GaAl3P4 in P-43m, #215, O_P, chemically ordered alloy by DD-RSH-CAM (remark: this method missed its lab check) => most positive stable charge 1 e, minimum stable charge state -1 e